According to PET-OMat-S (machine-learned potential), Hf2TaMo3 in P4mm has a compression modulus of 168 GPa.

According to PET-OMAD-S (machine-learned potential), SnAs in P63/mmc has a compression modulus of 66 GPa.

At the SevenNet-l3i5 (machine-learned potential) level, Sr2YAgTe4 in P2/m shows a compression modulus of 38 GPa.

At the r2SCAN meta-GGA level, Sn2Pb5Si in R3m shows a compression modulus of 35 GPa.

According to DFT (PBEsol), HfCuGeSi in P4/nmm has a compression modulus of 139 GPa.

At the PET-OMat-S (machine-learned potential) level, NbW2TiC4 in Cmm2 shows a compression modulus of 300 GPa.

According to r2SCAN meta-GGA, 3C-SiC in F-43m has a compression modulus of 227 GPa. Measurements on it find a bulk modulus of 220 GPa (β).

According to PET-OMat-S (machine-learned potential), BaCa3Pd in Pm-3m has a compression modulus of 23 GPa.

According to PET-OMAD-S (machine-learned potential), TiPtSi in P63mc has a compression modulus of 168 GPa.

At the PET-MAD-S 1.6 (machine-learned potential) level, PtSn3S8 in R-3m shows a compression modulus of 47 GPa.

According to r2SCAN meta-GGA, ZrIrP in F-43m has a compression modulus of 181 GPa.

According to PET-OMAD-S (machine-learned potential), BaInAl in I4/mmm has a compression modulus of 27 GPa.

At the DFT (PBEsol) level, Ti4AlC2Se in P-6m2 shows a compression modulus of 156 GPa.

According to PET-MAD-S 1.6 (machine-learned potential), Pd7Zn in Fm-3m has a compression modulus of 169 GPa.

According to PET-MAD-S 1.6 (machine-learned potential), B3N2P in I-4m2 has a compression modulus of 252 GPa.

At the PET-OMat-S (machine-learned potential) level, NiIr5 in P-6m2 shows a compression modulus of 310 GPa.

At the MACE-MPA-0 (machine-learned potential) level, BeCd3SeTe3 in Amm2 shows a compression modulus of 43 GPa.

At the PET-OMAD-S (machine-learned potential) level, Y4Si2N in I4/mmm shows a compression modulus of 86 GPa.

At the Stillinger-Weber (force field) level, CdZnHg2STe3 in Amm2 shows a compression modulus of 48 GPa.

According to HSE06 hybrid DFT, LiBa4AuC2O10 in I-42m has a compression modulus of 70 GPa.

At the DFT (PBEsol) level, ZrRuZnIn in F-43m shows a compression modulus of 149 GPa.

At the r2SCAN meta-GGA level, HfNiGe in Pnma shows a compression modulus of 175 GPa.

According to DFT (PBEsol), TiNi2Al3 in P4/mmm has a compression modulus of 149 GPa.

At the DFT (PBEsol) level, TiPtAg in P4/nmm shows a compression modulus of 166 GPa.

At the rev-vdW-DF2 level, BaSrBiBr in R-3m shows a compression modulus of 25 GPa.

According to MACE-MPA-0 (machine-learned potential), LiHg2GaTe4 in I-42m has a compression modulus of 27 GPa.

According to PET-MAD-S 1.6 (machine-learned potential), Cu2In2STeSe2 in C2 has a compression modulus of 57 GPa.

At the PET-OMAD-S (machine-learned potential) level, Ti2TaAu in Ama2 shows a compression modulus of 156 GPa.

According to DFT (PBEsol), Ti2Cu3 in C2/m has a compression modulus of 147 GPa.

According to PET-OMat-S (machine-learned potential), RbZnAs in P63/mmc has a compression modulus of 28 GPa.

At the r2SCAN meta-GGA level, RuTe2 in Pa-3 (at 1 GPa) shows a compression modulus of 126 GPa.

At the PET-OMAD-S (machine-learned potential) level, Cu2CdTiS2Se2 in C2 shows a compression modulus of 73 GPa.